Computed values

crystal; method; remark; E_segr vs the same defect in bulk RhAl (<0 = bound) [eV]
diffusion of the substitutional P–Rh-vacancy pair along the Σ3 (111)[1-10] STGB of CsCl-type RhAl; RPBE; not checked against measurements; -2.02